Computed values

HSE06 run on Al2Ge3O9 (space group P-1), carriers: electrons finished: smallest principal electron effective mass (HSE06) = 0.31 mₑ, m_e* (HSE06, heaviest direction) = 0.40 mₑ, assured electron density-of-states effective mass (HSE06) = 0.35 mₑ, electron complexity factor (HSE06) = 1, assured electron Fermi-surface complexity factor N_v*K* at the HSE06 level = 1, HSE06 minimum direct CB1–CB2 splitting near the CBM = 2.58 eV
HSE06 run on Ga₂Si₃O₉ (space group No. 2), carriers: electrons finished: smallest principal electron effective mass (HSE06) = 0.38 mₑ, m_e* (HSE06, heaviest direction) = 0.42 mₑ, assured electron density-of-states effective mass (HSE06) = 0.39 mₑ, electron complexity factor (HSE06) = 1, assured electron Fermi-surface complexity factor N_v*K* at the HSE06 level = 1, HSE06 minimum direct CB1–CB2 splitting near the CBM = 1.93 eV